Calculated properties

transition-state theory on optB88-vdW//r2SCAN+rVV10 gives the reaction MoO2Br2 → MoO2Br* + Br* on bare Ru(0001) surface (1.01 nm² cell, gas at 10 Pa) (remark: r2SCAN+rVV10 missed its lab check on sticking probabilities; an upper limit; no saddle was found) a log10 of the reaction probability per impingement at T = 250 °C of 0.0. transition-state theory on rev-vdW-DF2//r2SCAN+rVV10 gives the reaction Mo(NtBu)2(NMe2)2 → Mo(NtBu)2(NMe2)* + NMe2* (Mo(NtBu)2(NMe2)2 = bis(tert-butylimido)bis(dimethylamido)molybdenum) at a full inhibitor layer of aniline (bound by aniline → C6H6N* + ½ H2; 4.5 per nm²) on clean TiN(100) (1.78 nm² cell, gas at 10 Pa) (remark: not checked against measurements; from a constrained structure, not a true saddle; with estimated vibrations) a log10 of the reaction probability per impingement at T = 250 °C of -61.2. transition-state theory with Eckart tunneling on ωB97M-V//ωB97X-D3(BJ) gives the gas-phase oxidative addition Rh(C2H4)(acac) + NH3 → RhH(C2H4)(acac)(NH2) (acac: acetylacetonate) (remark: this method missed its lab check on rates; may be far slower at low pressure; the pair may be trapped as a complex) a log₁₀ reaction probability per collision (100 °C, high-pressure limit) of -6.4, a log₁₀ reaction probability per collision (200 °C, high-pressure limit) of -6.1, a log₁₀ reaction probability per collision (300 °C, high-pressure limit) of -5.8 and a log₁₀ reaction probability per collision (400 °C, high-pressure limit) of -5.6. transition-state theory on optB88-vdW//r2SCAN+rVV10 predicts that the reaction O-H* + HfCp(NMe2)3 → O-Hf(C5H5)(NMe2)2* + HNMe2 (HfCp(NMe2)3 = (cyclopentadienyl)tris(dimethylamido)hafnium) at a full inhibitor layer of trimethoxy(propyl)silane (bound by Si(nPr)(OMe)3 + H* → SiC5H13O2* + CH4O; 2.8 per nm²) on amorphous SiO₂ film surface with an areal OH density of 4.1/nm² (1.45 nm² cell, gas at 10 Pa) (remark: not checked against measurements; a higher saddle may lie on the way; no saddle was found; one patch of a glass that a learned potential made; the products lie above the transition state; the slab has a lower form; with estimated vibrations) has a log10 of the reaction probability per impingement at T = 250 °C of -30.4. transition-state theory on r2SCAN+rVV10 predicts that the reaction C2H5S* + H2 → EtSH + H* at a full inhibitor layer of ethanethiol (bound by EtSH → C2H5S* + ½ H2; 5.9 per nm²) on bare Mo(110) surface (1.54 nm² cell, gas at 10 Pa) (remark: this method missed its lab check on layers' densities and losses; a higher saddle may lie on the way; an unconfirmed saddle; with estimated vibrations) has a log10 of the reaction probability per impingement at T = 250 °C of -12.8. transition-state theory with Eckart tunneling on ωB97M-V//ωB97X-D3(BJ) gives the gas-phase reaction SiCl3(CH2CH2CH3) + Si(NH2)4 → Si(NH2)3(NHSiCl2(CH2CH2CH3)) + HCl (second reactant: a molecular model of an amino group; surface modeled: silicon nitride) (remark: not checked against measurements) a log₁₀ reaction probability per collision (100 °C, high-pressure limit) of -9.9, a log₁₀ reaction probability per collision (200 °C, high-pressure limit) of -9.2, a log₁₀ reaction probability per collision (300 °C, high-pressure limit) of -8.8 and a log₁₀ reaction probability per collision (400 °C, high-pressure limit) of -8.4. transition-state theory with Eckart tunneling on ωB97M-V//ωB97X-D3(BJ) predicts that the gas-phase reaction Ru(EtCp)(dmpd) + Si(OH)4 → Ru(OSi(OH)3)(dmpd) + EtCpH (second reactant: a molecular model of a silanol, in a model with no Si-H; surface modeled: silica; EtCpH: 1-ethylcyclopentadiene, dmpd: 2,4-dimethylpentadienyl) (remark: not checked against measurements; part of the path wasn't followed, so the barrier may be higher) has a log₁₀ reaction probability per collision (100 °C, high-pressure limit) of -27.9, a log₁₀ reaction probability per collision (200 °C, high-pressure limit) of -23.4, a log₁₀ reaction probability per collision (300 °C, high-pressure limit) of -20.5 and a log₁₀ reaction probability per collision (400 °C, high-pressure limit) of -18.5. transition-state theory with Eckart tunneling on ωB97M-V//ωB97X-D3(BJ) gives the ligand-exchange pathway from ReF₆ + Al(CH₃)₃ to Re(CH₃)F₅ + Al(CH₃)₂F in the gas phase (remark: not checked against measurements; strong spin-orbit coupling is left out) a log₁₀ reaction probability per collision (100 °C, high-pressure limit) of -8.9, a log₁₀ reaction probability per collision (200 °C, high-pressure limit) of -8.2, a log₁₀ reaction probability per collision (300 °C, high-pressure limit) of -7.7 and a log₁₀ reaction probability per collision (400 °C, high-pressure limit) of -7.4. transition-state theory on r2SCAN+rVV10 gives the reaction Mo(PhEt)2 → C16H19Mo* + H* (by C-H scission; Mo(PhEt)2 = bis(ethylbenzene)molybdenum) at a full inhibitor layer of aniline (bound by aniline → C6H6N* + ½ H2; 2.0 per nm²), less one molecule per cell, on bare W(110) (1.48 nm² cell, gas at 10 Pa) (remark: not checked against measurements; a structure isn't fully relaxed; with estimated vibrations) a log10 of the reaction probability per impingement at T = 250 °C of 0.0. transition-state theory with Eckart tunneling on ωB97M-V//ωB97X-D3(BJ) predicts that the ligand-exchange pathway from SiCl(CH₃)₃ + Al(CH₃)₃ to Si(CH₃)₄ + Al(CH₃)₂Cl in the gas phase (remark: not checked against measurements) has a log₁₀ reaction probability per collision (100 °C, high-pressure limit) of -19.2, a log₁₀ reaction probability per collision (200 °C, high-pressure limit) of -16.4, a log₁₀ reaction probability per collision (300 °C, high-pressure limit) of -14.6 and a log₁₀ reaction probability per collision (400 °C, high-pressure limit) of -13.3. transition-state theory with Eckart tunneling on ωB97M-V//ωB97X-D3(BJ) predicts that the gas-phase oxidative addition Ir(C2H4)(acac) + H2O → IrH(C2H4)(acac)(OH) (acac: acetylacetonate) (remark: this method missed its lab check on rates; overstated, as the saddle lies below the reactants; may be far slower at low pressure) has a log₁₀ reaction probability per collision (100 °C, high-pressure limit) of -0.1, a log₁₀ reaction probability per collision (200 °C, high-pressure limit) of -0.6, a log₁₀ reaction probability per collision (300 °C, high-pressure limit) of -1.2 and a log₁₀ reaction probability per collision (400 °C, high-pressure limit) of -1.7. transition-state theory with Eckart tunneling on ωB97M-V//ωB97X-D3(BJ) predicts that the gas-phase reaction Mo(CO)5 + Si(OH)2(OSiH3)2 → MoH(OSi(OH)(OSiH3)2)(CO)5 (second reactant: a molecular model of a geminal silanol; surface modeled: silica) (remark: not checked against measurements) has a log₁₀ reaction probability per collision (100 °C, high-pressure limit) of -15.0, a log₁₀ reaction probability per collision (200 °C, high-pressure limit) of -13.3, a log₁₀ reaction probability per collision (300 °C, high-pressure limit) of -12.2 and a log₁₀ reaction probability per collision (400 °C, high-pressure limit) of -11.4. transition-state theory with Eckart tunneling on ωB97M-V//ωB97X-D3(BJ) predicts that the gas-phase protolysis TiCpCl3 + CH3OH → Ti(CH3O)CpCl2 + HCl (remark: this method missed its lab check on rates) has a log₁₀ reaction probability per collision (100 °C, high-pressure limit) of -10.9, a log₁₀ reaction probability per collision (200 °C, high-pressure limit) of -9.9, a log₁₀ reaction probability per collision (300 °C, high-pressure limit) of -9.3 and a log₁₀ reaction probability per collision (400 °C, high-pressure limit) of -8.9. transition-state theory with Eckart tunneling on ωB97M-V//ωB97X-D3(BJ) predicts that the gas-phase reaction HfCpCl3 + cyclo[OSiH2OSiH2OSiH2] → Hf(OSiH2OSiH2OSiH2Cl)CpCl2 (second reactant: a molecular model of a siloxane ring of three Si; surface modeled: silica) (remark: not checked against measurements) has a log₁₀ reaction probability per collision (100 °C, high-pressure limit) of -14.2, a log₁₀ reaction probability per collision (200 °C, high-pressure limit) of -12.6, a log₁₀ reaction probability per collision (300 °C, high-pressure limit) of -11.6 and a log₁₀ reaction probability per collision (400 °C, high-pressure limit) of -10.8. transition-state theory with Eckart tunneling on ωB97M-V//ωB97X-D3(BJ) predicts that the gas-phase abstraction SiH(N(CH3)2)3 + H → Si(N(CH3)2)3 + H2 (remark: part of the path wasn't followed, so the barrier may be higher) has a log₁₀ reaction probability per collision (100 °C, high-pressure limit) of -3.1, a log₁₀ reaction probability per collision (200 °C, high-pressure limit) of -2.7, a log₁₀ reaction probability per collision (300 °C, high-pressure limit) of -2.5 and a log₁₀ reaction probability per collision (400 °C, high-pressure limit) of -2.3. transition-state theory with Eckart tunneling on ωB97M-V//ωB97X-D3(BJ) gives the gas-phase ligand exchange WOCl4 + Al(C2H5)3 → WO(C2H5)Cl3 + Al(C2H5)2Cl (remark: not checked against measurements; overstated, as the saddle lies below the reactants) a log₁₀ reaction probability per collision (100 °C, high-pressure limit) of -3.6, a log₁₀ reaction probability per collision (200 °C, high-pressure limit) of -4.2, a log₁₀ reaction probability per collision (300 °C, high-pressure limit) of -4.6 and a log₁₀ reaction probability per collision (400 °C, high-pressure limit) of -4.9.